monoclinic hafnium(IV) oxide, pair made of C replacing O and Ca replacing Hf, in its lowest form at each charge by r2SCAN meta-GGA (remark: the supercell may bias an open shell's anisotropy; not checked against measurements) -> strain derivative of the defect formation energy, dE_f/dε, for biaxial tension in the (001) plane, q = -1, E_F at the VBM -292 meV/%, strain sensitivity of the charged-state formation energy at the VBM, q = -1, uniaxial tensile stress along [100], signed per unit tensile strain -156 meV/%